First-principles data

- ordered PbZr₀.₅Ti₀.₅O₃ [I4mm]: SevenNet-0 (machine-learned potential) (remark: doubtful: the cell and its end members may not have kept one structure) ΔH_mix relative to PbTiO₃ (P4mm) and PbZrO₃ (P4mm) 12.15 meV per atom